| Crystal | Symmetry | System | Theory | Remark | E_vac − E_F [eV] |
|---|---|---|---|---|---|
| Y3Ag2Al | P-3m1 | (10-10) surface, 4.4 Å film | DFT-PBEsol | - | 3.1 |
| MgScGa | P63/mmc | (10-10) surface, 4.1 Å film | hybrid DFT (HSE06) | - | 3.4 |
| Al2Nb2Ti3(10-11) surface | R-3m, no. 166 | film thickness 7.6 Å | r2SCAN+rVV10 | - | 3.7 |
| Nb3ZrC3(11-20) surface | R3m, no. 160 | film thickness 7.9 Å | hybrid DFT (HSE06) | - | 3.3 |
| RhFe5 | - | film with its surfaces parallel to the (100) planes, roughly 13 Å in thickness, outermost Fe sites occupied by Cu | DFT-PBEsol | - | 4.5 |
| ZnFeTi4(110) surface | P4/mmm, no. 123 | film thickness 8.3 Å | DFT (r2SCAN) | doubtful | 4.0 |
| Mg2TiAu3 | P4/mmm | (110) surface, 4.5 Å film | DFT (r2SCAN) | - | 4.0 |
| AuNbHf(100) surface | P4/nmm, no. 129 | film thickness 8.5 Å | DFT (LDA) | - | 4.1 |
| ordered Hf0.5Ti0.5NiSi(11-20) surface | R3m, no. 160 | film thickness 6.0 Å | DFT-PBEsol | - | 4.2 |
| HgRb2GeSe4(001) surface | I-42m, no. 121 | film thickness 13.8 Å | DFT-PBEsol | - | 5.3 |
| In8Co(10-10) surface | P-62m, no. 189 | film thickness 6.7 Å | HISS | - | 4.4 |
| PbBa2(001) surface | Pnma, no. 62 | film thickness 5.3 Å | DFT (r2SCAN) | - | 1.8 |
| In3MgBa | - | film with its surfaces parallel to the (100) planes, ~7 Å thick | DFT (r2SCAN) | - | 3.7 |
| NiHf2Si2(010) surface | C2/m, no. 12 | film thickness 5.8 Å | DFT-PBEsol | - | 4.3 |
| Ni3La2Si2(110) surface | C2/m, no. 12 | film thickness 10.4 Å | DFT-PBEsol | - | 3.1 |
| PbYb(110) surface | P4/mmm, no. 123 | film thickness 12.5 Å | HISS | - | 3.4 |
| RuN2(100) surface | Pnnm, no. 58 | film thickness 8.1 Å | hybrid DFT (HSE06) | - | 4.5 |
| Pt2YCa(010) surface | Amm2, no. 38 | film thickness 9.6 Å | DFT (r2SCAN) | - | 3.4 |
| Pd2Sc3Mg | - | film with its surfaces parallel to the (110) planes, roughly 12 Å in thickness, outermost Mg sites occupied by Cd | DFT (r2SCAN) | - | 3.6 |
| Ni2Mo(001) surface | I4/mmm, no. 139 | film thickness 21.5 Å | DFT (r2SCAN) | - | 4.2 |
| MgLa2Y | P4mm | (110) surface, 5.2 Å film | r2SCAN+D3(BJ) | - | 3.0 |
| Bi2In3Ba2 | - | film with its surfaces parallel to the (100) planes, ≈12-Å-thick layer, indices in the ordered crystal's lattice basis | hybrid DFT (HSE06) | doubtful: this k-mesh is coarse for a metal | 3.2 |
| TaBa2As3 | - | film with its surfaces parallel to the (100) planes, ca. 13 Å thick, in the ordered crystal's own setting, outermost As sites occupied by Bi | DFT-PBEsol | - | 2.7 |
| CuAgScY | - | film with its surfaces parallel to the (110) planes, roughly 10 Å in thickness, outermost Y sites occupied by Lu | DFT (r2SCAN) | - | 3.6 |
| Ag3CuAl2 | P4mm | (110) surface, 4.3 Å film | DFT-PBEsol | - | 4.4 |
| In2IrBa(001) surface | Cmcm, no. 63 | film thickness 12.1 Å | DFT-PBEsol | - | 3.6 |
| RhZrMg(010) surface | Pnma, no. 62 | film thickness 9.4 Å | DFT (r2SCAN) | - | 3.9 |
| ZrTeS4 | - | Sb substituting for Te in a sheet, 1 in 6 | DFT (LDA) | - | 6.2 |
| B2 AlY(110) surface | - | film thickness 12.6 Å | vdW-DF3-opt1 | - | 3.7 |
| MnTlCs2Cl6 | - | film with its surfaces parallel to the (110) planes, ca. 8 Å thick, in the ordered crystal's own setting, outermost Cl sites occupied by I | DFT (r2SCAN) | - | 5.7 |
| BeK2Rb2As2 | - | film with its surfaces parallel to the (11-20) planes, ≈8-Å-thick layer, indices in the ordered crystal's lattice basis | DFT (LDA) | - | 2.9 |
| NiMgSi(100) surface | P4/nmm, no. 129 | film thickness 7.7 Å | DFT-PBEsol | - | 4.4 |